DFT results

crystal, symmetry, system, functional, remark, result
"atomic F adsorbed on fluorinated anatase TiO2(001), with 4.7 terminal F per nm²", -, coverage 0.78 per nm², r2SCAN+rVV10, "distant slab atoms move, so it may depend on the cell's size; the real surface's reconstruction is left out", shortest bond from adsorbate F to surface Ti 1.75 Å
amorphous In-Ga oxide (In:Ga = 3:1), -, "O atom (bonded to 2 In and 2 Ga at 1.88 to 2.19 Å), defect-free, quenched sample 4", HSE06 on r2SCAN geometries, such values missed their lab check; a learned potential made the glass, C_Q (e²qQ/h) of ¹⁷O -2.74 MHz
Si36N22C28H54 model of a-SiCN:H at 39 at% H, -, "reaction Si-N + HBr → Si-Br + H-N of one molecule with one Si-N bond, one representative 1.77 Å bond, attacked Si coordinated by 1 N and 3 C, leaving N by 3 Si at 113° and 119° to that bond", rev-vdW-DF2 on r2SCAN+rVV10 geometries, "barely checked against measurements; the glass is a bond-switching model; probably about 0.2 eV too low, to judge by coupled cluster on molecules; the highest of 2 saddles; the molecule is no longer intact at the start", E_act with respect to the molecule's most favorable state next to the bond 1.37 eV
a 4-layer stack of WSe2 in AbA BaB AbA BaB stacking, -, "sites lettered from the bottom, anions in capitals", DFT-LDA, not checked against measurements, change in average atomic-site electrostatic potential from layer 1 to layer 2 (numbered from the bottom up) 13.1 mV; change in average atomic-site electrostatic potential from layer 2 to layer 3 (numbered from the bottom up) 0.0 mV; change in average atomic-site electrostatic potential from layer 3 to layer 4 (numbered from the bottom up) -13.1 mV
the gas-phase dissociative ionization e⁻ + ZnEtCl → ZnEt⁺ + Cl + 2 e⁻, -, -, CCSD(T)//ωB97X-D3(BJ), not checked against measurements, 0 K thermochemical limit for the reaction 11.66 eV
a regular Si-Si bond near the interface of nitrided SiO2 on Si(001), -, "1.2 Å into the Si from interface 1, total charge 0, reaction: Si-Si + H2O → Si-OH + H-Si", RPBE, one path at one site in one model; not checked against measurements, energy of the reaction-path starting point relative to the neutral site and H2O at infinite separation 0.24 eV; ΔETS vs. neutral site + H2O(g) 2.23 eV; EFS relative to neutral site + H2O(g) 0.95 eV
gaseous SnHF, -, name: fluorohydridotin, ωB97M-V without VV10//ωB97X-D3(BJ), not checked against measurements, "α_iso (static, electronic) 6.35 Å³"
loss of O from cyclo[CH(O)CHCHCHCHCH](a) to yield C6H6(a) + O(a) on Ru(10-15), -, -, RPBE//rev-vdW-DF2, not checked against measurements, reaction energy for separately adsorbed reactants and products -1.47 eV
Gd-doped tetragonal (P42/nmc) Hf0.5Zr0.5O2 with Gd on 6.25% of cation sites and compensating vacancies on 1.56% of O sites, -, "on a (111) polar-phase template at +1% epitaxial strain, in its own energetically favored orientation, one Hf15Zr15Gd2O63 quasirandom configuration", HSE06 on r2SCAN+rVV10 geometries, "not checked against measurements; the tetragonal cell is distorted, and is tetragonal only on average; 4f levels left out", "offset of the highest occupied level from that of the polar Pca2_1 film, aligned at the anions 0.00 eV; conduction-band offset relative to the polar Pca21 film (anion-aligned) 0.81 eV"
conversion of NH3* and F* into NH2* and HF* over the silicon-terminated (10-11) facet of hexagonal MoSi2, -, -, harmonic transition-state theory on optB88-vdW//rev-vdW-DF2, the same calculation in rev-vdW-DF2 missed its lab check on barriers, "base-10 logarithm of the per-site forward rate constant in s⁻¹ at 200 °C and unit coverages 0.4; base-10 logarithm of the per-site forward rate constant in s⁻¹ at 300 °C and unit coverages 2.5; base-10 logarithm of the per-site forward rate constant in s⁻¹ at 400 °C and unit coverages 4.0; log₁₀(k_−1/s⁻¹), reverse step, per site with θ = 1 for each reacting adsorbate, T = 300 °C 7.0"
O vacancy in amorphous In–Ga–Zn–O with a cation ratio In:Ga:Zn of 1:3:2, -, 168-atom model no. 8, r2SCAN + transition-state theory, a learned potential made the glass; not checked against measurements, "Arrhenius Ea of defect diffusivity D, charge +2, 100–400 °C 1.50 eV; Arrhenius pre-exponential of the diffusivity as log10(D0 in cm²/s), q = +2, T = 100–400 °C -1.9"
the aqueous cleavage of the Si-Ge bond of Si(GeH3)(OH)2-GeH3 (a cluster model of SiGe) by water, -, "3 further explicit waters, in pure water, an alternative to the lowest path found, direct path with no adduct", r2SCAN-D4/SMD//B3LYP-D4, this method missed its lab check; ωB97M-V's barriers for Ge and SiGe are far above those from measured etch rates, activation free energy at 25 °C (largest rise from the reactants or any earlier minimum) 70.3 kJ mol⁻¹
H-covered Si(001)-2×1, -, "band of the Ge-H stretch of GeH2 bonded to two Si (4 modes per cell) at the reacting site before the step H* + H* → H2(g) (with one atom from each of two neighbouring top atoms that aren't dimerised (GeH-H and GeH-H); each site atom also has an outer H), 2.4 nm² cell", GGA-PBEsol, "not checked against measurements; rough, from few k-points", sum of the two in-plane components of the infrared intensity per cell 680 km/mol
H-terminated Si(110) (except at the reaction site), -, "reaction CH3* + H* → CH4(g) (recombinative desorption) at two top atoms that surface each other across a trough (Si-CH3 and Ge-H), 1.25 nm² supercell", rev-vdW-DF2//r2SCAN+rVV10, r2SCAN+rVV10 missed its lab check on barriers, activation barrier (from the start of the path) 2.37 eV; reverse activation energy relative to the adsorbed products 0.77 eV
isolated neutral Ar–Lu diatomic system, -, "head-on impact, CM-frame energies, lowest electronic state obtained", scalar-relativistic ωB97M-V, not checked against measurements, classical turning point at 1 eV 2.411 Å; classical turning point at 3 eV 2.067 Å; classical turning point at 10 eV 1.718 Å; classical turning point at 30 eV 1.408 Å; classical turning point at 100 eV 1.083 Å; classical turning point at 300 eV 0.828 Å
a free-standing (110) film of 8 cation layers cut from monoclinic (P21/c) ZrO2, -, "1×2 cell, bare", r2SCAN+rVV10, not checked against measurements, "distance between cation planes 1 and 2, counting inward from the surface (average of top and bottom faces) 1.268 Å; distance between cation planes 2 and 3, counting inward from the surface (average of top and bottom faces) 2.279 Å; distance between cation planes 3 and 4, counting inward from the surface (average of top and bottom faces) 1.438 Å; distance between cation planes 4 and 5, counting inward from the surface (average of top and bottom faces) 2.188 Å"
the reaction CH3C(C)CH3* → CH3C(C)CH2* + H* on Si-terminated TaSi2(10-12), -, -, RPBE//rev-vdW-DF2, not checked against measurements; the surface itself rearranges, reaction energy for separately adsorbed reactants and products 0.04 eV
underdense amorphous InGaZnO4 of density 5.53 g/cm³, -, "Ga atom (with a share of the trapped electrons; neighbours O at 1.88, 1.91 and 1.93 Å; nearest metal In at 2.62 Å; 3.0 Å from the defect) at interstitial H (charge -1; as a hydroxyl; nearest metals Ga at 2.6 Å, Ga at 2.7 Å, Zn at 2.8 Å, In at 2.9 Å and In at 3.0 Å)", r²SCAN, "such values missed their lab check; a learned potential made the glass; metals trap two of the electrons, and in HSE06 such forms are almost never as stable as charge +1; includes a lasting rearrangement of the glass", gallium-71 quadrupolar coupling C_Q 25.5 MHz; asymmetry parameter of the nuclear quadrupole interaction 0.29
isolated neutral Cl–Hf diatomic system, -, "sign convention: + for a positive Hf end, state: lowest found", scalar-relativistic r2SCAN, -, dipole moment with the atoms 0.3 Å apart -0.26 D; dipole moment with the atoms 0.35 Å apart -0.94 D; dipole moment with the atoms 0.4 Å apart -4.13 D; dipole moment with the atoms 0.45 Å apart -1.90 D; dipole moment with the atoms 0.5 Å apart -1.66 D; dipole moment with the atoms 0.6 Å apart -1.42 D
half-Heusler MgAuSn, F-43m, r2SCAN structure, HSE, -, ⟨vF⟩ 12.4 ×10⁵ m/s
gas-phase SO2Br2 fragmenting into SO2Br and atomic bromine, -, -, CCSD(T)//ωB97X-D3(BJ), not checked against measurements, bond dissociation energy (BDE) at 0 K 1.80 eV
Al on Ga's site with added F near the interface of amorphous Al2O3 on amorphous InGaZnO4, -, 2.2 Å into the amorphous InGaZnO4 from interface 1, HSE, one site in one model; shallow levels aren't counted, lowest-formation-energy charge state with the Fermi level at the valence band edge of amorphous InGaZnO4 1 e; charge state of lowest formation energy at the conduction band minimum of amorphous InGaZnO4 -1 e
amorphous gallium-zinc oxide (5:1 Ga:Zn), -, "O atom (neighbours Ga at 1.85 Å (which has 5 O), Ga at 1.89 Å (5 O), Ga at 1.89 Å (5 O); 3.82 Å from the defect) at an O vacancy holding one H (charge -1; as H on metal; the missing O was bonded to 2 Ga and 1 Zn; nearest metals Ga at 1.2 Å, Ga at 1.8 Å, Zn at 2.5 Å, Ga at 3.3 Å and Ga at 3.3 Å)", r²SCAN, "such values missed their lab check; a learned potential made the glass; metals trap two of the electrons, and in HSE06 such forms are almost never as stable as charge +1; the sign means little, as η is near 1", C_Q (e²qQ/h) of ¹⁷O 3.89 MHz; asymmetry parameter of the nuclear quadrupole interaction 0.93
"otherwise H-covered Si(001)-2×1, with one As atom just under the site", -, "reaction Cl* + H* → HCl(g) (recombinative desorption) at the two atoms of one dimer (Si-Cl and Si-H), 2.36 nm² cell", transition-state theory on HSE06-D3(BJ)//r2SCAN+rVV10, r2SCAN+rVV10 missed its lab check on barriers; its electronic state is in doubt, "log10 of the rate coefficient for crossing the barrier, in s⁻¹, at 400 °C -1.5; log10 of the rate coefficient for crossing the barrier, in s⁻¹, at 600 °C 2.0; log10 of the rate coefficient for crossing the barrier, in s⁻¹, at 800 °C 4.2; log10 of the rate coefficient for crossing the barrier, in s⁻¹, at 1000 °C 5.8"